DFT results

Crystal & Symmetry & Theory & net spin moment [μ_B/atom] \\
\hline
cubic FePd6Al & Fm-3m & r2SCAN meta-GGA & 0.00 \\
orthorhombic CsNaCdTe2 & Cccm & r2SCANh & 0.00 \\